Simulation summary

With DFT (PBEsol), we obtain for neutral interstitial Cu (Cu_{i}) in indium aluminum nitride InAlN2 (space group P3m1, #156) (36-atom simulation cell) a maximum change in position of a host atom of 0.154 Å.
Calculations on a neutral O monovacancy (V_{O}) (4-fold site) in indium aluminum oxide InAlO3 (space group P63/mmc, #194) (40-atom simulation cell) with DFT (PBEsol) yield a maximum change in position of a host atom of 0.175 Å.
Calculations on a neutral Sb self-interstitial (Sb_{i}) in Bi5SbSeTe5 (space group P3m1, #156) (36-atom simulation cell) with PBE+D3(BJ) yield a maximum change in position of a host atom of 1.683 Å.
Calculations on a neutral N self-interstitial (N_{i}) in tantalum nitride Ta4N5 (space group I4/m, #87) (36-atom simulation cell) with r2SCAN meta-GGA yield a maximum change in position of a host atom of 0.715 Å.
With DFT (PBEsol), we obtain for a neutral Te self-interstitial (Te_{i}) in cadmium manganese telluride CdMnTe2 (space group Cm, #8) (32-atom simulation cell) a maximum change in position of a host atom of 0.538 Å.
With DFT (PBE), we obtain for a neutral Zn interstitial in 6H-ZnS (space group P63mc) (36-atom cell) a maximum change in position of a host atom of 0.139 Å.
Calculations on neutral interstitial O (O_{i}) in zirconium tantalum carbide ZrTaC2 (space group P4/mmm, #123) (32-atom simulation cell) with DFT (PBEsol) yield a maximum change in position of a host atom of 0.389 Å.
Calculations on neutral interstitial O (O_{i}) in calcium lanthanum silicide Ca3LaSi8 (space group P-4m2, #115) (24-atom simulation cell) with r2SCAN meta-GGA yield a maximum change in position of a host atom of 0.360 Å.
With DFT (PBE), we obtain for neutral interstitial F (F_{i}) in lithium selenide Li2Se (space group Immm, #71) ((110)-oriented, in-plane biaxial strain of +0.5%, supercell size 24 atoms) a maximum change in position of a host atom of 0.601 Å.
With DFT (PBEsol), we obtain for a neutral O interstitial in LiBSiO4 (space group I-4) (35-atom cell) a maximum change in position of a host atom of 0.391 Å.
With DFT (PBEsol), we obtain for neutral interstitial O (O_{i}) in LaHg2 intermetallic (space group P6/mmm, #191) ((0001)-oriented, in-plane biaxial strain of -1%, supercell size 36 atoms) a maximum change in position of a host atom of 0.668 Å.
Calculations on a neutral N self-interstitial (N_{i}) in scandium gallium aluminum nitride ScGaAlN3 (space group P3m1, #156) (36-atom simulation cell) with DFT (PBE) yield a maximum change in position of a host atom of 0.720 Å.
With DFT (PBE), we obtain for neutral interstitial H (H_{i}) in aluminum gallium oxide Al3GaO6 (space group R3, #146) (40-atom simulation cell) a maximum change in position of a host atom of 0.340 Å.
With DFT (PBE), we obtain for neutral interstitial Li (Li_{i}) in Ge2Si3 (space group R3m, #160) (40-atom simulation cell) a maximum change in position of a host atom of 0.104 Å.
Calculations on a neutral N self-interstitial (N_{i}) in scandium gallium aluminum nitride ScGaAl2N4 (space group Pm, #6) (32-atom simulation cell) with r2SCAN meta-GGA yield a maximum change in position of a host atom of 0.726 Å.
Calculations on a neutral O monovacancy (V_{O}) in double perovskite Ba2NaOsO6 (30-atom simulation cell) with DFT (PBE) yield a maximum change in position of a host atom of 0.699 Å.
With DFT (PBE), we obtain for a neutral C self-interstitial (C_{i}) in TiSiC2 (space group R3m, #160) (28-atom simulation cell) a maximum change in position of a host atom of 1.173 Å.
With DFT (PBEsol), we obtain for neutral Th on the Ru site (Th_{Ru}) in ThRu2 intermetallic (space group I41/amd, #141) ((001)-oriented, in-plane biaxial strain of +1%, supercell size 24 atoms) a maximum change in position of a host atom of 0.170 Å.
With DFT (PBE), we obtain for a neutral Te interstitial in chalcopyrite CuGaTe2 (space group I-42d) (32-atom cell) a maximum change in position of a host atom of 1.376 Å.
With r²SCAN+D3(BJ), we obtain for a neutral S vacancy (next to 3 Ti) in NbTiS4 (space group P-6m2) (24-atom cell) (remark: doubtful: the cells may differ in a second way, such as a distortion that only some of them made, so their differences needn't come from the stated change) a maximum change in position of a host atom of 0.962 Å.
With DFT (PBEsol), we obtain for a neutral Li interstitial in NbP (space group I41md) (36-atom cell) a maximum change in position of a host atom of 0.168 Å.
Calculations on neutral interstitial O (O_{i}) in rocksalt CsBr (32-atom simulation cell) with DFT (PBEsol) yield a maximum change in position of a host atom of 0.451 Å.
Calculations on a neutral B vacancy (site 1 of 4) in Ti3NbB4 (space group Pm) (under -2.4% of biaxial strain in the (010) plane (on the ordered crystal's own axes), 32-atom cell) with DFT (PBE) yield a maximum change in position of a host atom of 0.173 Å.
Calculations on a neutral La self-interstitial (La_{i}) in LaAsTe (space group Pnma, #62) (24-atom simulation cell) with DFT (PBEsol) yield a maximum change in position of a host atom of 1.883 Å.
With DFT (PBE), we obtain for neutral interstitial N (N_{i}) in Fe2Ni intermetallic (space group I4/mmm, #139) (27-atom simulation cell) a maximum change in position of a host atom of 0.098 Å.
With PBE+D3(BJ), we obtain for neutral interstitial Li (Li_{i}) in hafnium tin sulfide HfSnS4 (space group P-3m1, #164) (24-atom simulation cell) a maximum change in position of a host atom of 0.204 Å.
Calculations on a neutral Nb self-interstitial (Nb_{i}) in Nb2AlC MAX phase (32-atom simulation cell) with DFT (PBE) yield a maximum change in position of a host atom of 1.771 Å.
Calculations on a neutral K monovacancy (V_{K}) in potassium tantalum niobium oxide K2TaNbO6 (space group Pm, #6) (30-atom simulation cell) with DFT (PBEsol) (remark: doubtful: the cells may differ in a second way, such as a distortion that only some of them made, so their differences needn't come from the stated change) yield a maximum change in position of a host atom of 0.110 Å.
With DFT (PBE), we obtain for neutral interstitial O (O_{i}) in RhPb2 intermetallic (space group I4/mcm, #140) (24-atom simulation cell) a maximum change in position of a host atom of 0.230 Å.
With r2SCAN meta-GGA, we obtain for neutral interstitial O (O_{i}) in Hf2ZrCN2 (space group P-3m1, #164) (24-atom simulation cell) a maximum change in position of a host atom of 0.253 Å.
With PBE+D3(BJ), we obtain for a neutral Se self-interstitial (Se_{i}) in hafnium tin selenide HfSn2Se6 (space group C2/m, #12) (27-atom simulation cell) a maximum change in position of a host atom of 1.442 Å.
With DFT (PBEsol), we obtain for a neutral N self-interstitial (N_{i}) in tungsten nitride WN (space group P63/mmc, #194) (32-atom simulation cell) a maximum change in position of a host atom of 0.663 Å.